DFT results

Crystal & Space group & Theory & Result \\
\hline
β-Fe2O(PO4) & I41/amd & r²SCAN+U & net spin moment 0.00 μ_B/atom \\
PtLaB & P2$_{1}$3 & DFT (r2SCAN) & E$_{f}$ -0.82 eV per atom \\